MACE-MPA-0 (machine-learned potential) run on BiSb3S6, freestanding sheet, under an in-plane biaxial strain of +0.8% (remark: doubtful: it relaxed to a cell whose proportions differ from the given one's by over 8%) finished: energy relative to the unstrained cell = 0.408 meV/atom, mean in-plane stress, positive in tension = 0.278 N/m
PBE+D3(BJ) run on Ga2PSb [P-4m2], +3% biaxial strain in (001), no Poisson relaxation finished: energy relative to the unstrained cell = 18.73 meV/atom, mean in-plane stress, positive in tension = 3.817 GPa
MACE-MPA-0 (machine-learned potential) run on MgZnO2 [R-3m], +1.5% uniaxial strain along [0001] finished: energy relative to the unstrained cell = 1.781 meV/atom, uniaxial stress, positive in tension = 3.858 GPa
EAM (force field) run on TiWCo4 [F-43m], (111)-plane biaxial strain: +1.5% finished: energy relative to the unstrained cell = 5.774 meV/atom, mean in-plane stress, positive in tension = 4.616 GPa
PBEsol run on BaCaF4 [R-3m], (11-20)-plane biaxial strain: +0.75% finished: energy relative to the unstrained cell = 0.481 meV/atom, mean in-plane stress, positive in tension = 0.625 GPa
PET-MAD-S 1.6 (machine-learned potential) run on Ta6NbC7 [R-3m], +1% biaxial strain in the (0001) plane finished: energy relative to the unstrained cell = 2.426 meV/atom, mean in-plane stress, positive in tension = 3.512 GPa
PET-OMAD-S+D3(BJ) (machine-learned potential) run on Sc5Al2N7 [R-3m], +4.5% uniaxial strain along [11-20] finished: energy relative to the unstrained cell = 23.34 meV/atom, uniaxial stress, positive in tension = 15.97 GPa
optB88-vdW run on MoWS4 [P-6m2], (0001)-plane biaxial strain: +2% finished: energy relative to the unstrained cell = 12.30 meV/atom, mean in-plane stress, positive in tension = 5.172 GPa
PET-OMAD-S (machine-learned potential) run on W5GeSi9 [Imm2], uniaxial [010] strain of -3.6% finished: energy relative to the unstrained cell = 19.25 meV/atom, uniaxial stress, positive in tension = -12.78 GPa
LDA run on GeSi7 [R3m], -4.5% biaxial strain in the (0001) plane (remark: doubtful) finished: energy relative to the unstrained cell = 58.82 meV/atom
MACE-MPA-0+D3(BJ) (machine-learned potential) run on beta-NaHSO4, [100], [010] shear strain component = +3.6% finished: energy relative to the unstrained cell = 1.104 meV/atom, shear stress = 0.819 GPa
PBE run on cubic BaTiO3 [Pm-3m], (001)-plane biaxial strain: +1.6% finished: energy relative to the unstrained cell = 5.590 meV/atom, mean in-plane stress, positive in tension = 4.605 GPa
PET-MAD-S 1.6+D3(BJ) (machine-learned potential) run on In2GaP2Sb [P3m1], [0001], [11-20] shear strain component = +1.5% finished: energy relative to the unstrained cell = 0.377 meV/atom, shear stress = 0.344 GPa
PET-MAD-S 1.6 (machine-learned potential) run on Hf2TiNb4N7 [Imm2], [100], [001] shear strain component = +2.25% finished: energy relative to the unstrained cell = 3.383 meV/atom, shear stress = 4.406 GPa
MACE-MPA-0 (machine-learned potential) run on Ti2CrMoAl12 [P4/mmm], +2.25% uniaxial strain along [100], other dimensions held finished: energy relative to the unstrained cell = 4.135 meV/atom, uniaxial stress, positive in tension = 3.817 GPa
PET-OMat-S (machine-learned potential) run on Li2Pt7Pd7 [C2], +1% biaxial strain in the (001) plane finished: energy relative to the unstrained cell = 2.643 meV/atom, mean in-plane stress, positive in tension = 2.762 GPa
PET-OMAD-S (machine-learned potential) run on Li2TaNbO6 [R3], (0001)-plane biaxial strain: -2.4% finished: energy relative to the unstrained cell = 8.541 meV/atom, mean in-plane stress, positive in tension = -5.480 GPa
PBEsol run on zinc-blende GaAs [F-43m], +6.75% shear strain between [110] and [001] finished: energy relative to the unstrained cell = 17.33 meV/atom, shear stress = 3.560 GPa
PET-OMAD-S (machine-learned potential) run on Ti3GeO8 [Pm], +2% uniaxial strain along [010], other dimensions held finished: energy relative to the unstrained cell = 3.637 meV/atom, uniaxial stress, positive in tension = 3.604 GPa
MACE-MPA-0 (machine-learned potential) run on Hg2MgSTe2 [Imm2], uniaxial [100] strain of +1% finished: energy relative to the unstrained cell = 0.461 meV/atom, uniaxial stress, positive in tension = 0.454 GPa
PET-OMAD-S (machine-learned potential) run on rock-salt HfC [Fm-3m], +1% biaxial strain in the (001) plane finished: energy relative to the unstrained cell = 4.045 meV/atom, mean in-plane stress, positive in tension = 5.249 GPa
PET-OMat-S (machine-learned potential) run on Fe3Co2 [I4/mmm], (001)-plane biaxial strain: +0.75% finished: energy relative to the unstrained cell = 0.967 meV/atom, mean in-plane stress, positive in tension = 1.797 GPa
PBE run on Pb2SeTe [P4/mmm], +1.5% uniaxial strain along [110], other dimensions held finished: energy relative to the unstrained cell = 2.326 meV/atom, uniaxial stress, positive in tension = 1.481 GPa
RPBE run on AlBNAs [R3m], (0001)-plane biaxial strain: -2.25% finished: energy relative to the unstrained cell = 15.88 meV/atom, mean in-plane stress, positive in tension = -9.084 GPa
PBE run on SnGeSi2O8 [P2/m], uniaxial [010] strain of +1% finished: energy relative to the unstrained cell = 1.071 meV/atom, uniaxial stress, positive in tension = 3.774 GPa
PBEsol run on Ta2Nb3N5 [P-6m2], (0001)-plane biaxial strain: +1.6% finished: energy relative to the unstrained cell = 12.87 meV/atom, mean in-plane stress, positive in tension = 11.93 GPa
r2SCAN run on TaNbO5 [P2/m], +2.4% biaxial strain in (001), no Poisson relaxation finished: energy relative to the unstrained cell = 2.745 meV/atom, mean in-plane stress, positive in tension = 1.348 GPa
r2SCAN run on Mg3Zn2CdO6 [Pm], uniaxial [010] strain of -2.4% finished: energy relative to the unstrained cell = 2.747 meV/atom, uniaxial stress, positive in tension = -2.892 GPa
PET-MAD-S 1.6 (machine-learned potential) run on ThZn2 [P6/mmm], [1-100], [11-20] shear strain component = +3.6% finished: energy relative to the unstrained cell = 4.319 meV/atom, shear stress = 1.755 GPa
r2SCAN run on GeSn2N4 [P21/m], uniaxial [001] strain of +2% finished: energy relative to the unstrained cell = 2.342 meV/atom, uniaxial stress, positive in tension = 2.595 GPa
PET-OMat-S (machine-learned potential) run on FeNi3B2 [Fmm2], -0.75% biaxial strain in the (100) plane finished: energy relative to the unstrained cell = 1.225 meV/atom, mean in-plane stress, positive in tension = -3.042 GPa
SevenNet-0+D3(BJ) (machine-learned potential) run on TiPt2S2Se4, freestanding sheet, uniaxial strain of +1% parallel to the shortest primitive vector finished: energy relative to the unstrained cell = 0.353 meV/atom, uniaxial stress, positive in tension = 0.335 N/m